Simulation summary

α-cristobalite SiO2(101) with 4.9 single silanols per nm², reaction La-O-H* + TiCl4 → La-O-TiCl3* + HCl (next cycle's ligand exchange; following O-H* + LaCp3 → O-La(C5H5)2* + CpH and then O-La(C5H5)2* + H2O → O-La(C5H5)(OH)* + CpH and then O-La(C5H5)(OH)* + H2O → O-La(OH)2* + CpH; the grafted La is bonded to two O and two OH of the surface), 1.63 nm² cell by HSE06-D3(BJ)//r²SCAN+rVV10 (remark: not checked against measurements; the starting surface has a lower form) → adsorption energy E<sub>ads</sub> of the reactant (negative = exothermic) -2.00 eV, reaction energy after byproduct desorption, relative to the separated reactants -1.17 eV, reaction energy from separated reactants to separated products at the most favorable site found -1.25 eV, relative energy of the adsorbed product state before desorption (separated reactants = 0) -1.47 eV, desorption energy E<sub>des</sub> of the gaseous product 0.31 eV
Si(100)-(2×1), with one H on each dimer atom, etch step (*Si)2(*SiH)SiI + HI(g) → (*Si)(*SiH)SiI2 + *SiH (HI breaking the Si-Si back bond), 1.18 nm² cell by RPBE//r²SCAN+rVV10 (remark: not checked against measurements) → adsorption energy E<sub>ads</sub> before reaction (negative = exothermic) 0.05 eV, relative energy of the product (separated reactants = 0) 1.55 eV, reaction energy ΔE at the best site identified (product minus isolated reactants) 0.73 eV
chlorinated rutile TiO2(110), with 2.6 terminal Cl and 2.6 bridging Cl per nm², etch step *TiCl2 + HCl(g) → *TiCl2-Cl + H (on 1 O), where Cl is shared with Ti (HCl splitting its H-Cl bond), at a site where one Ti atom starts bonded to O at 1.83, O at 1.84, O at 1.96, O at 2.01, Cl at 2.47, Cl at 2.50 Å, 1.15 nm² cell by r²SCAN+rVV10 (remark: not checked against measurements; includes the strain of a crowded layer; sensitive to the slab's thickness) → E<sub>ads</sub> before reaction (negative = bound) -0.68 eV
clean InN(11-20), reaction NH3(g) → NH2* + H* (dissociative adsorption; NH2 goes to the In atom and H to the N atom) at two bonded surface atoms (bare In and bare N), 1.40 nm² cell by rev-vdW-DF2//r²SCAN+rVV10 (remark: not checked against measurements) → E<sub>ads</sub> before reaction (negative = bound) -1.41 eV, product energy referenced to the separated reactants -1.18 eV
Ge(111), with one H on each top Ge atom, etch step (*Ge)2GeI2 + I2(g) → (*Ge)GeI3 + *GeI (I2 breaking the Ge-Ge back bond; once the site has reacted with 1 HI), 1.25 nm² cell by rev-vdW-DF2//r²SCAN+rVV10 (remark: not checked against measurements) → E<sub>ads</sub> before reaction (negative = bound) -0.62 eV
β-Si<sub>3</sub>N<sub>4</sub>(0001) with respective NH<sub>2</sub> and NH surface densities of 6.0 and 6.0 nm⁻², reaction N-H* + BF3 → N-BF2* + HF (first ligand exchange), simulation cell of area 1.50 nm² by HSE06-D3(BJ)//r²SCAN+rVV10 with a ωB97M-V cluster correction (remark: not checked against measurements) → adsorption energy E<sub>ads</sub> of the reactant (negative = exothermic) -1.41 eV, reaction energy after byproduct desorption, relative to the separated reactants 0.02 eV, relative energy of the adsorbed product state before desorption (separated reactants = 0) -0.18 eV, desorption energy E<sub>des</sub> of the gaseous product 0.19 eV
α-Al<sub>2</sub>O<sub>3</sub> (0001) surface without adsorbates, etch step COF2(g) → COF (on 1 Al and 1 O) + F (on 1 Al), with the surface's Al-Al, Al-O and Al-O parted (COF2 breaking its C-F bond), in-plane cell area of 1.37 nm² by RPBE//r²SCAN+rVV10 (remark: not checked against measurements) → adsorption energy E<sub>ads</sub> before reaction (negative = exothermic) -0.34 eV, relative energy of the product (separated reactants = 0) -2.30 eV
TiN(111) terminated by a full NH layer at the next N lattice sites, reaction N-H* + SiCl4 → N-SiCl3* + HCl (first ligand exchange), surface supercell of 0.93 nm² by RPBE//r²SCAN+rVV10 (remark: not checked against measurements) → E<sub>ads</sub> before reaction (negative = bound) 0.23 eV, net reaction energy including product desorption, from separated reactants to separated products 0.34 eV, reaction energy at the most stable site found, from separated reactants to separated products 0.28 eV, energy change from separated reactants to products still adsorbed on the surface 0.34 eV, E<sub>des</sub> of the gaseous product 0.01 eV
(100) surface of LiF, ligand transfer F* + Ga(CH3)3 → CH3* + GaF(CH3)2, which hands CH3 to a top Li atom (originally bonded to 5 F), cell area 1.18 nm² by RPBE//r²SCAN+rVV10 (remark: not checked against measurements) → E<sub>ads</sub> before reaction (negative = bound) 0.25 eV
bare GaSb(110), reaction Zn(C2H5)2(g) → ZnC2H5* + C2H5* (dissociative adsorption; ZnC2H5 goes to the Sb atom and C2H5 to the Ga atom) at two bonded surface atoms (bare Ga and bare Sb), surface supercell of 1.58 nm² by RPBE//r²SCAN+rVV10 (remark: not checked against measurements) → E<sub>ads</sub> before reaction (negative = bound) 0.32 eV, product energy referenced to the separated reactants -0.21 eV
Si<sub>0.5</sub>Ge<sub>0.5</sub>(100)-(2×1) with one Cl per dimer atom, etch step (*Si)GeCl3 + H(g) → *Si• + GeHCl3(g) (H• breaking the last Ge-Si back bond, from the Ge side; once the site has reacted with 2 Cl2), Ge site with initial d(Ge–Cl) = 2.17, 2.17, 2.17 Å and d(Ge–Si) = 2.52 Å, 1.22 nm² supercell by rev-vdW-DF2//r²SCAN+rVV10 (remark: not checked against measurements; includes the strain of a crowded layer; one random arrangement of the alloy) → E<sub>ads</sub> before reaction (negative = bound) -0.08 eV, reaction energy from the separated reactants to the separated products, at the best site found -2.92 eV
hydroxylated m-HfO<sub>2</sub>(-111), OH_t = 2.3 nm⁻² and OH_br = 2.3 nm⁻² (t = terminal, br = bridging), reaction O-H* + WCl5 → O-WCl4* + HCl (first ligand exchange), surface supercell of 1.31 nm² by rev-vdW-DF2//r²SCAN+rVV10 (remark: not checked against measurements; other bonds change too) → E<sub>ads</sub> before reaction (negative = bound) -2.88 eV